Computed values

We ran optB88-vdW//rev-vdW-DF2 on SiH2I2* dissociating to SiHI2* + H* on Co/Si-terminated CoSi(100) at 0.6 iPr-dad/nm² (1.56 nm² cell, iPr-dad: 1,4-diisopropyl-1,4-diazabutadiene) (remark: the same calculation in rev-vdW-DF2 missed its lab check on clean surfaces' barriers; an adsorbed state may be short-lived) and found that its reverse activation barrier from the separately adsorbed products is 0.62 eV.